Task: estimate the B3LYP-D4/C-PCM result for the second intermediate in the aqueous oxidation of the Ge-Si bond of Ge(OH)F2-SiH3 (a cluster model of SiGe) by HO2⁻ (3 further explicit waters, etchant at 1 mol/L, multistep oxidation; at this point: with the bond broken and nothing in its place).
Answer: distance between the central Ge and the leaving Si 5.181 angstrom

Task: estimate the B3LYP-D4/C-PCM result for the first activated complex in the rupture of the Ge–Si linkage of GeH(SiH3)2-SiH3 (cluster representing SiGe) by H2O with the participation of NH3 in the aqueous phase (3 further explicit waters, etchant at 1 mol/L, direct path with no adduct; at this point: Ge-O forms, Ge-Si breaks and H transfer).
Answer: distance between the central Ge and the leaving Si 2.869 angstrom, imaginary frequency (absolute value) 54 cm⁻¹, Ge···O distance for the bond being formed 1.929 angstrom and angle of the bond being formed to the leaving-group bond 81 deg

Task: estimate the B3LYP-D4/C-PCM result for the third transition state in the aqueous oxidation of the Ge-Si bond of GeHF2-SiH3 (a cluster model of SiGe) by H2O2 (3 further explicit waters, etchant at 1 mol/L, multistep oxidation; at this point: Ge-O forms, O-O breaks and 2 H transfers).
Answer: distance between the central Ge and the leaving Si 3.018 angstrom, imaginary frequency (absolute value) 359 cm⁻¹, Ge···O distance for the bond being formed 2.520 angstrom and angle of the bond being formed to the leaving-group bond 35 deg

Task: estimate the B3LYP-D4/C-PCM result for the SiGe cluster model Ge(OH)F2-SiH3 in the intermediate state of its Ge–Si bond-breaking reaction with OH⁻ in water (3 further explicit waters, etchant at 1 mol/L, associative path; at this point: adduct).
Answer: distance between the central Ge and the leaving Si 2.389 angstrom

Task: estimate the B3LYP-D4/C-PCM result for the solvated intermediate in oxidation of the Ge-Si bond of cluster GeH2(SiH3)-SiH3 (SiGe model) by H2O2 in aqueous solution (2 further explicit waters, etchant at 1 mol/L, multistep oxidation; at this point: with the bond whole).
Answer: distance between the central Ge and the leaving Si 2.417 angstrom

Task: estimate the B3LYP-D4/C-PCM result for the second transition state in the aqueous cleavage of the Ge-Si bond of GeH(OH)2-SiH3 (a cluster model of SiGe) by OH⁻ with N(CH3)4⁺ (3 further explicit waters, etchant at 1 mol/L, its parts already together, associative path; at this point: Ge-Si breaks).
Answer: distance between the central Ge and the leaving Si 3.304 angstrom and imaginary frequency (absolute value) 101 cm⁻¹

Q: What does B3LYP-D4/C-PCM give for the Ge(SiH3)(OH)F-SiH3 cluster model of SiGe in the second intermediate state of germanium–silicon bond scission by HF2⁻ in water (3 further explicit waters, etchant at 1 mol/L, associative path; at this point: with the bond broken and a new group on the center)?
A: The distance between the central Ge and the leaving Si is 4.106 angstrom.

Q: What does B3LYP-D4/C-PCM give for the third saddle point along the neutral hydrolysis path of the Ge-Si bond of Ge(SiH3)(OH)F-SiH3 (cluster model for SiGe) in water (3 further explicit waters, in pure water, associative path; at this point: 2 H transfers)?
A: The distance between the central Ge and the leaving Si is 4.107 angstrom and the imaginary frequency (absolute value) is 916 cm⁻¹.

Task: estimate the B3LYP-D4/C-PCM result for the solvated intermediate in oxidation of the Ge-Si bond of cluster GeH2F-SiH3 (SiGe model) by H2O2 in aqueous solution (3 further explicit waters, etchant at 1 mol/L, multistep oxidation; at this point: with the bond whole).
Answer: distance between the central Ge and the leaving Si 2.626 angstrom